DFT results

formula & symmetry & theory & volume per atom [Å³/atom] \\
\hline
NiIrSi & F-43m, #216 & DFT (PBE) & 14.2 \\